Simulation summary

r²SCAN gives CsMn2SbBr2 (space group P-1) an average volume per atom of 35 Å3/atom.

r²SCAN predicts that an In3Ti2S8(110) slab (space group Imm2) has an ionization potential (IP) of 5.3 eV.

r2SCAN+rVV10 gives a NaHgBi(102) slab (space group Pnma) (remark: perhaps lowered by a distortion) a surface energy σ of 0.4 J/m².

r²SCAN gives Th3Fe14Be (space group P-62m) a theoretical density of 9.08 g/cm^3, an energy relative to competing phases of 51 meV/atom, a cohesive energy of 4.80 eV per atom and a density of states at the Fermi level of 0.68 per eV per atom.

r2SCAN+rVV10 predicts that Cr2RuSb6 (space group Pmn21) has an average volume per atom of 22 Å3/atom.

r²SCAN gives Sr3VSb3 (space group Pnma) a calculated smallest direct gap of 0.57 eV.

r²SCAN gives Sc2Ag3Ge3 (space group Amm2) a theoretical density of 7.16 g/cm^3, an energy relative to competing phases of 98 meV/atom, a cohesive energy of 3.89 eV per atom and a density of states at the Fermi level of 0.36 per eV per atom.

HSE gives NiW2O6 (space group P21/c) a formation energy from the elements of -1.9 eV per atom.

r2SCAN+U+rVV10 gives K2MnBr4Cl2 (space group C2/m) a spin-spiral energy gain over the lowest collinear state of 0.0 meV per magnetic atom, a spin-spiral turn angle between the closest neighbors that turn, measured from collinear alignment of 0.00 deg and a spin-spiral rotation angle per unit length of 0 ° per nm.

r2SCAN+U predicts that SrMnO2(SO4) (space group P21/c) has an average volume per atom of 13 Å3/atom.

DD-RSH-CAM with spin-orbit coupling predicts that AgPS4 (space group P-1) has a calculated bandgap of 1.4 eV.

r2SCAN+rVV10 gives SiTeS (space group I212121) a bulk modulus B of 26 GPa.

r²SCAN gives MnIrAl (space group P4/mmm) an average volume per atom of 14 Å3/atom.

r²SCAN gives Co6RhPt (space group Pmma) a net magnetic moment μ of 1.6 μB/atom.

r2SCAN+U gives Ni2HfO4 (space group P-4m2) a theoretical density of 7.61 g/cm^3 and an energy relative to competing phases of 54 meV/atom.

r²SCAN gives Co3Rh5 (space group P-6m2) (without spin polarization) a formation energy from the elements of 0.3 eV per atom.